First-principles data

According to r²SCAN with half a core hole, an O atom (neighbours Ga at 1.82 Å (which has 4 O), Zn at 1.95 Å (4 O), Ga at 1.96 Å (3 O); 3.04 Å from the defect) at an O vacancy (charge 0; the missing O was bonded to 1 In and 2 Ga; nearest metals Ga at 1.5 Å, In at 1.7 Å, Ga at 2.5 Å, Zn at 3.3 Å and In at 3.4 Å) in amorphous InGaZnO4 of low density (5.53 g/cm³) (1 eV broadening, energy scale calibrated to ZnO's measured peak) (remark: such values missed their lab check; a learned potential made the glass) has an oxygen K-edge XAS onset (0.25 Mb cross-section threshold) of 532.20 eV, an O K-edge XAS intensity-weighted average energy (IWAE, 528–548 eV) of 539.22 eV, an energy position of peak 1 of 3 in the O K-edge X-ray absorption near-edge structure of 537.1 eV, an E_peak (O K-edge XAS, 2nd of 3 peaks) of 540.8 eV and an energy of the 3rd of 3 peaks in the O K-edge XAS spectrum of 545.3 eV.